| compound | case | theory | largest angle subtended at Ru by Cl and F [degrees] |
|---|---|---|---|
| gaseous RuFCl3⁺ | doublet, cation of: trichlorofluororuthenium | ωB97X-D3(BJ) | 123 |